Simulation summary

1. monoclinic ZrSnPtS4Se2 (space group #8): LDA (remark: doubtful: it includes the strain energy of another functional's geometry) ΔH_mix relative to ZrSn2S4Se2 (Cm) and ZrPt2S4Se2 (Cm) 0.605 meV/atom